Simulation summary

We ran r²SCAN on a Zn atom (neighbours O at 1.90, 1.92 and 1.94 Å; nearest metal In at 2.64 Å; 3.81 Å from the defect) at an O vacancy (charge +1; the missing O was bonded to 3 In and 1 Zn; nearest metals In at 2.3 Å, In at 2.4 Å, Zn at 2.5 Å, In at 2.8 Å and Ga at 3.0 Å) in amorphous In-Ga-Zn oxide (In:Ga:Zn = 2:1:3) (remark: a learned potential made the glass; this form is never the stable one in HSE06) and found that its s-channel spin population in the atom's projector augmented-wave sphere is 0.006 electrons, its np↑ − np↓ within the atomic PAW sphere is 0.033 electrons and its local d spin magnetization in the PAW sphere is 0.035 electrons.

We ran r²SCAN on a Zn atom (neighbours O at 1.87, 1.93 and 2.01 Å; nearest metal Zn at 3.00 Å; 2.25 Å from the defect) at an O vacancy (charge +1; the missing O was bonded to 1 In, 1 Ga and 2 Zn; nearest metals Ga at 2.0 Å, Zn at 2.1 Å, Zn at 2.3 Å, In at 2.6 Å and Ga at 3.3 Å) in In-Ga-Zn oxide (amorphous, 3:1:2 metal atomic ratio) (remark: a learned potential made the glass; this form is never the stable one in HSE06) and found that its s-channel spin population in the atom's projector augmented-wave sphere is 0.006 electrons, its np↑ − np↓ within the atomic PAW sphere is 0.017 electrons and its local d spin magnetization in the PAW sphere is 0.012 electrons.

We ran LAK on r2SCAN geometries on an O atom (neighbours Ga at 1.83 Å (which has 3 O), In at 2.17 Å (6 O), In at 2.21 Å (5 O), In at 2.21 Å (6 O); 2.88 Å from the defect) at an O vacancy (charge +1; the missing O was bonded to 1 In, 1 Ga and 1 Zn; nearest metals Zn at 1.7 Å, Ga at 2.1 Å, In at 2.5 Å, Ga at 3.2 Å and Ga at 3.5 Å) in amorphous InGaZnO4 generated with a cooling rate of 270 K/ps (remark: a learned potential made the glass; this form is never the stable one in HSE06) and found that its s-channel spin population in the atom's projector augmented-wave sphere is 0.006 electrons and its np↑ − np↓ within the atomic PAW sphere is 0.063 electrons.

When a Ga atom (neighbours O at 1.80, 1.84 and 1.87 Å; nearest metal Ga at 2.94 Å; 1.86 Å from the defect) with the most spin in its sphere at an O vacancy (charge +1; the missing O was bonded to 1 In and 2 Ga; nearest metals Ga at 1.8 Å, Ga at 1.9 Å, In at 2.2 Å, Ga at 3.0 Å and Ga at 3.2 Å) in In-Ga-Zn oxide (amorphous, 1:4:1 metal atomic ratio) is calculated with r²SCAN (remark: a learned potential made the glass; this form is never the stable one in HSE06), the s-channel spin population in the atom's projector augmented-wave sphere is 0.059 electrons, the np↑ − np↓ within the atomic PAW sphere is 0.086 electrons and the local d spin magnetization in the PAW sphere is 0.014 electrons.

We ran HSE06 on r2SCAN geometries on an In atom (neighbours O at 2.13, 2.16, 2.16 and 2.25 Å; nearest metal In at 3.29 Å; 2.28 Å from the defect) with the most spin in its sphere at an O vacancy (charge +1; the missing O was bonded to 2 In and 1 Ga; nearest metals In at 2.3 Å, In at 2.4 Å, Ga at 2.9 Å, In at 3.0 Å and Zn at 3.4 Å) in In-Ga-Zn oxide (amorphous, 2:3:1 metal atomic ratio) (remark: a learned potential made the glass; it may ionize in a larger cell; this form is never the stable one in HSE06) and found that its s-channel spin population in the atom's projector augmented-wave sphere is 0.219 electrons, its np↑ − np↓ within the atomic PAW sphere is 0.055 electrons and its local d spin magnetization in the PAW sphere is 0.001 electrons.

We ran LAK on r2SCAN geometries on an In atom (neighbours O at 2.08, 2.10, 2.14, 2.20 and 2.25 Å; nearest metal Zn at 3.11 Å; 5.16 Å from the defect) at an O vacancy (charge +1; the missing O was bonded to 2 In and 2 Zn; nearest metals In at 1.7 Å, Zn at 2.2 Å, Zn at 2.5 Å, In at 2.6 Å and Zn at 2.9 Å) in amorphous In-Zn oxide (In:Zn = 1:2) (remark: a learned potential made the glass; it may ionize in a larger cell; this form is never the stable one in HSE06) and found that its s-channel spin population in the atom's projector augmented-wave sphere is 0.001 electrons, its np↑ − np↓ within the atomic PAW sphere is 0.000 electrons and its local d spin magnetization in the PAW sphere is 0.000 electrons.

We ran r²SCAN on a Zn atom (neighbours O at 1.90, 1.93, 1.99 and 2.17 Å; nearest metal Zn at 3.04 Å; 4.34 Å from the defect) at an O vacancy (charge +1; the missing O was bonded to 2 Ga and 1 Zn; nearest metals Ga at 1.8 Å, Zn at 2.2 Å, Ga at 2.3 Å, Zn at 3.1 Å and Ga at 3.1 Å) in amorphous In-Ga-Zn oxide (In:Ga:Zn = 1:3:6) (remark: a learned potential made the glass; it may ionize in a larger cell; this form is never the stable one in HSE06) and found that its s-channel spin population in the atom's projector augmented-wave sphere is 0.003 electrons, its np↑ − np↓ within the atomic PAW sphere is 0.002 electrons and its local d spin magnetization in the PAW sphere is 0.002 electrons.

We ran r²SCAN on an O atom (neighbours Ga at 1.84 Å (which has 3 O), Ga at 1.89 Å (4 O), Ga at 1.99 Å (5 O); 2.83 Å from the defect) at an O vacancy (charge +1; the missing O was bonded to 3 Ga; nearest metals Ga at 1.8 Å, Ga at 1.8 Å, Ga at 2.0 Å, Ga at 3.3 Å and Ga at 3.5 Å) in amorphous In-Ga oxide (In:Ga = 1:5) (remark: a learned potential made the glass; this form is never the stable one in HSE06) and found that its s-channel spin population in the atom's projector augmented-wave sphere is 0.006 electrons and its np↑ − np↓ within the atomic PAW sphere is 0.047 electrons.

When an In atom (neighbours O at 2.03, 2.03, 2.08 and 2.12 Å; nearest metal Zn at 3.13 Å; 2.14 Å from the defect) at an O vacancy (charge +1; the missing O was bonded to 1 In and 3 Zn; nearest metals Zn at 1.7 Å, Zn at 1.9 Å, In at 2.1 Å, Zn at 2.5 Å and Ga at 3.6 Å) in In-Ga-Zn oxide (amorphous, 1:1:4 metal atomic ratio) is calculated with HSE06 on r2SCAN geometries (remark: a learned potential made the glass; it may ionize in a larger cell; this form is never the stable one in HSE06), the s-channel spin population in the atom's projector augmented-wave sphere is 0.016 electrons, the np↑ − np↓ within the atomic PAW sphere is 0.015 electrons and the local d spin magnetization in the PAW sphere is 0.010 electrons.

We ran LAK on r2SCAN geometries on a Zn atom (neighbours O at 1.91, 1.93 and 1.94 Å; nearest metal Ga at 2.79 Å; 1.96 Å from the defect) at an O vacancy (charge +1; the missing O was bonded to 1 In, 2 Ga and 1 Zn; nearest metals Ga at 1.9 Å, Zn at 2.0 Å, In at 2.3 Å, Ga at 2.5 Å and Ga at 3.1 Å) in In-Ga-Zn oxide (amorphous, 1:2:1 metal atomic ratio) (remark: a learned potential made the glass; this form is never the stable one in HSE06) and found that its s-channel spin population in the atom's projector augmented-wave sphere is 0.016 electrons, its np↑ − np↓ within the atomic PAW sphere is 0.036 electrons and its local d spin magnetization in the PAW sphere is 0.017 electrons.

When an O atom (neighbours Ga at 1.91 Å (which has 4 O), Zn at 1.93 Å (3 O), Zn at 2.01 Å (4 O); 3.32 Å from the defect) at an O vacancy (charge +1; the missing O was bonded to 1 In, 1 Ga and 2 Zn; nearest metals Zn at 1.7 Å, Zn at 2.0 Å, In at 2.3 Å, Ga at 2.9 Å and Ga at 3.7 Å) in In-Ga-Zn oxide (amorphous, 1:1:2 metal atomic ratio) is calculated with HSE06 on r2SCAN geometries (remark: a learned potential made the glass; this form is never the stable one in HSE06), the s-channel spin population in the atom's projector augmented-wave sphere is 0.004 electrons and the np↑ − np↓ within the atomic PAW sphere is 0.039 electrons.

When a Zn atom (neighbours O at 1.82, 1.87 and 2.02 Å; nearest metal Ga at 2.86 Å; 2.08 Å from the defect) at an O vacancy holding one H (charge 0; as H on metal; the missing O was bonded to 1 Ga and 3 Zn; nearest metals Ga at 1.7 Å, Zn at 2.1 Å, Zn at 2.1 Å, Zn at 2.5 Å and Ga at 3.2 Å) in amorphous Ga-Zn oxide (Ga:Zn = 1:5) is calculated with LAK on r2SCAN geometries (remark: a learned potential made the glass; this form is never the stable one in HSE06), the s-channel spin population in the atom's projector augmented-wave sphere is -0.004 electrons, the np↑ − np↓ within the atomic PAW sphere is 0.008 electrons and the local d spin magnetization in the PAW sphere is 0.015 electrons.